DFT results

| Formula | Symmetry | Case | Functional | Remark | Result |
|---|---|---|---|---|---|
| Mo3N | No. 182 | on the lattice of Ti3N | HSE06 hybrid DFT | - | DOS near E_F (about ±0.2 eV) 0.538 states/eV per atom |
| LaNi5Al2 | No. 139 | - | optB88-vdW | - | DOS near E_F (about ±0.2 eV) 0.419 states/eV per atom |
| ZrNi2Si2 | No. 139 | +1.2% biaxial strain in the (001) plane | r2SCAN+SOC | - | DOS near E_F (about ±0.2 eV) 0.519 states/eV per atom; ΔE vs. the undeformed cell 3.116 meV/atom; direction-averaged in-plane stress σ_ip (positive for tension) 2.856 GPa |
| Sr2Au3Pb | R-3m | on the lattice of Sr2Au3Ge | DFT (PBEsol) | doubtful | DOS near E_F (about ±0.2 eV) 0.390 states/eV per atom |